* CoPd (space group #51): DFT-r2SCAN mean imaginary dielectric constant ε₂ due to interband transitions at wavelengths of 800 to 2500 nm 38
* RhZnIn₂ (space group #194): DFT-r2SCAN mean atoms-in-molecules (AIM) charge on Rh -0.96 e, mean atoms-in-molecules (AIM) charge on Zn 0.23 e, mean atoms-in-molecules (AIM) charge on In 0.37 e
* Ba₂YZrO₆ (space group #225): DFT-r2SCAN reflectivity at 450 nm 9 %, reflectivity at 550 nm 7 %, reflectivity at 633 nm 7 %, reflectivity at 650 nm 6 %
* Sr₂ScPd₃Sb₄ (space group #115): DFT-r2SCAN real relative permittivity (n² − k²) at 633 nm 6.6, dielectric loss factor ε″ at 633 nm wavelength 8.8